Calculated properties

C49O (R3m), (10-10) surface by DFT (r2SCAN) (remark: may be polar) => surface energy γ 3.84 J/m2